Computed values

We ran r²SCAN molecular dynamics on the recoil ejection of Mo from the surface of initially clean Mo(100) with 10.1 F atoms added per nm² (kick along the outward normal to the Mo atom, which has 9 Mo-Mo and 2 Mo-F bonds to the surface and lies 1.43 Å below the highest atom, 0.79 nm² cell at 0 K) (remark: this method missed its lab check on differences between elements' cohesive energies; it probably has to squeeze past another atom) and found that its recoil ejection threshold is 9.36 eV and its ratio of threshold recoil energy to frozen-atom removal energy is 1.16.
We ran r²SCAN molecular dynamics on the recoil ejection of HfCl from the surface of hydroxylated monoclinic HfO2(001), with 7.6 bridging OH per nm², then modified (OH replaced by Cl: 1.9 per nm²) (kick along the outward normal to the group HfCl as a whole, which has 5 Hf-O bonds to the surface and whose Hf lies 2.25 Å below the highest atom, 1.06 nm² cell at 0 K) (remark: not checked against measurements; may be off, as the trajectory didn't conserve energy well; it passes close to another atom; the threshold for a recoil of one of its atoms alone could be quite different) and found that its threshold recoil energy at which the Hf leaves as HfClO(OH) is 19.9 eV.